Crystal & Space group & System & Theory & Remark & Surface energy [J/m²] \\
\hline
monoclinic VNbAl$_4$Li$_2$N$_8$ & P2$_1$, No. 4 & (100) surface plane & r2SCAN & - & 1.84 \\
Mn2B2H & I41/amd & (105) surface & r2SCAN & - & 1.02 \\
Ca3BeO & Pm-3m & (211) surface & r2SCAN & - & 0.83 \\
Be4SiP4 & P-43m & (110) surface & r2SCAN & - & 0.73 \\
tetragonal Sn$_3$GaInMg$_3$Sb$_8$ & P$\bar{4}$, No. 81 & (100) surface plane & r2SCAN & - & 0.59 \\
orthorhombic LaSr$_2$O$_3$ & Immm, No. 71 & (031) surface plane & r2SCAN & - & 0.67 \\
cubic Re$_6$Ba$_4$O$_{19}$ & I23, No. 197 & (111) surface plane & r2SCAN & - & 1.03 \\
tetragonal TaKSi$_2$O$_7$ & P4bm, No. 100 & (111) surface plane & r2SCAN & perhaps lowered by a distortion & 1.46 \\